Compound & Case & Theory & Remark & Energy of solution at the energetically preferred site (w.r.t. the free gas, negative means bound, median of 5 model cells) [eV] \\
\hline
amorphous LaAlO3 & one N2 molecule & rev-vdW-DF2 on r2SCAN+rVV10 geometries & not checked against measurements; a learned potential made the glass; in some cells counted from a lower form of the glass & 0.69 \\